Q: What does DFT (PBEsol) give for BaSrCa2Sn2 intermetallic in No. 31?
A: The BaCaSn–SrCaSn mixing energy (Pnma endmembers as reference) is 2.542 meV atom⁻¹.